DFT results

* HfZrO4 (Pc), Al on Zr's site next to F on O's site, polar orthorhombic phase, Hf and Zr in alternate (001) planes, charge 0, on the O site with 2 Zr at 2.04 to 2.16 Å and 1 Hf at 2.13 Å: DFT-r2SCAN (remark: such values missed their lab check) initial-state O 1s binding-energy shift from the perfect crystal (one atom 5.1 Å from the defect's centre) 0.19 eV